DFT (LDA) predicts that a free-standing 2D crystal of CuO (uniaxial strain of -1.2% in the sheet plane, transverse to the shortest primitive vector) has a work function Φ of 5.25 eV. DFT (PBEsol) predicts that a free-standing 2D crystal of Y2CNIBr (remark: doubtful) has a work function Φ of 4.63 eV. DFT (PBEsol) predicts that a free-standing 2D crystal of ReSSe (constrained to the WSSe lattice) (remark: doubtful) has a work function Φ of 4.28 eV. DFT (r2SCAN) predicts that a free-standing 2D crystal of TiZrSe2Te2 (constrained to the HfZrSe2Te2 lattice) has a work function Φ of 5.22 eV. DFT (LDA) predicts that a sheet of NbWS4 (+2% uniaxial strain in its plane, at right angles to a shortest lattice vector) has a work function Φ of 6.21 eV. PW91 predicts that a free-standing 2D crystal of ZrSnSe4 has a work function Φ of 5.85 eV. DFT (LDA) gives a sheet of ZrSnTe4 (+1.6% uniaxial strain along a shortest lattice vector) a work function Φ of 5.43 eV. DFT (PBEsol) gives a free-standing 2D crystal of MoZrS4 a work function Φ of 5.92 eV. HSEsol predicts that a free-standing 2D crystal of AgGaSSe (remark: doubtful: this k-mesh is coarse for a metal) has a work function Φ of 4.92 eV. DFT (r2SCAN) predicts that a free-standing 2D crystal of WPt2S6 has a work function Φ of 5.08 eV. DFT (PBEsol) gives a free-standing 2D crystal of CoCl2 (uniaxial Δa/a_0 = +1.5%, with a the shortest lattice vector) a work function Φ of 6.00 eV. DFT (r2SCAN) gives a sheet of TaAsCl (remark: doubtful) a work function Φ of 5.31 eV. DFT (PBEsol) predicts that a free-standing 2D crystal of HgGeTe2 (remark: doubtful) has a work function Φ of 5.01 eV. DFT (PBEsol) predicts that a free-standing 2D crystal of SrZrTe6 (biaxial in-plane strain ε = +3.6%) (remark: doubtful) has a work function Φ of 4.68 eV. optB86b-vdW gives a free-standing 2D crystal of PdTaNbS6 a work function Φ of 5.66 eV. DFT (PBE) predicts that a free-standing 2D crystal of MnBiAlTe4 (remark: doubtful) has a work function Φ of 4.96 eV. DFT (r2SCAN) predicts that a sheet of MoSSe (on the lattice of GeSSe) (remark: doubtful) has a work function Φ of 5.46 eV. PBE+D3(BJ) predicts that a sheet of Si has a work function Φ of 4.59 eV. DFT (LDA) predicts that a free-standing 2D crystal of ordered ReS0.5Se1.5 (remark: doubtful) has a work function Φ of 4.68 eV. WC predicts that a free-standing 2D crystal of FeZrPTe2 (remark: doubtful) has a work function Φ of 4.78 eV. DFT (LDA) predicts that a free-standing 2D crystal of VTe2 (constrained to the CrTe2 lattice) has a work function Φ of 4.96 eV. DFT (PBEsol) predicts that a sheet of TaMoS4 has a work function Φ of 6.00 eV. DFT (PBE) predicts that a free-standing 2D crystal of SnTe2 has a work function Φ of 5.13 eV. DFT (PBEsol) gives a free-standing 2D crystal of MoReSe4 a work function Φ of 4.33 eV.